| Crystal | Symmetry | System | Theory | Result | experimental value |
|---|---|---|---|---|---|
| CoFeO3 | No. 161 | - | r2SCANh | net spin moment 0.00 μ_B/atom | - |
| CsRb2AuPb2Sn2 | No. 59 | - | r2SCAN+rVV10 | ΔHf -0.37 eV per atom | - |
| MnVF4 | No. 65 | (010) face | r2SCAN+U | surface energy γ 0.76 J/m² | - |
| Nb7S9 | No. 146 | - | r2SCAN+rVV10 | ΔHf -1.23 eV per atom | - |
| Bi2NbO5 | No. 10 | - | r2SCAN+rVV10 | ρ 7.73 g/cm3; E_hull (compound itself excluded from the hull) 210 meV atom⁻¹; cohesive energy 5.11 eV per atom | - |
| KMgMnF6 | Cccm | - | r2SCAN+U | maximum altermagnetic spin splitting 0.67 eV; mean altermagnetic band splitting 0.065 eV; energy of the lowest non-altermagnetic order relative to the lowest altermagnetic order 1.5 meV per magnetic atom | - |
| Ta3N4 | No. 58 | - | r²SCAN | ΔHf -1.23 eV per atom | - |
| V2AgAl | No. 123 | - | r²SCAN | ρ 6.57 g/cm3; cohesive energy 4.11 eV per atom; density of states at the Fermi level 0.49 per eV per atom | - |
| Ni4Pd5Au3 | P4/mmm | - | r²SCAN | ρ 13.27 g/cm3; E_hull (compound itself excluded from the hull) 34 meV atom⁻¹; cohesive energy 4.14 eV per atom; density of states at the Fermi level 0.56 per eV per atom | - |
| NiCoAlO4 | No. 122 | - | r²SCAN | ρ 5.35 g/cm3; E_hull (compound itself excluded from the hull) 41 meV atom⁻¹; cohesive energy 5.44 eV per atom | - |
| eskolaite (chromia) | - | - | GGA-PBEsol | computed band-gap energy 1.38 eV | band gap 3.5 eV (eskolaite) |
| LuNi7O12 | No. 204 | (110) face | r²SCAN | surface energy γ 1.73 J/m² | - |